Compound  Space group  System  Method  Result
Au2Ga2P2SbAs  P2  -  PBEsol  minimum optical phonon frequency ω_min at the Γ point (imaginary modes negative) 40.69 cm-1
Ag3Al  Pmm2  -  r2SCAN  ħω_p (directional average) 7.506 eV; directionally averaged resistivity–mean free path product 10.62 10⁻¹⁶ Ω m²
BeHg3S4  P-43m  -  rSCAN  volume per atom 22.5 Å³ per atom
T-yttrium niobate  -  uniaxial [001] strain of +0.75%  r2SCAN  strain energy per atom 0.408 meV per atom; uniaxial tensile stress (negative in compression) 1.409 GPa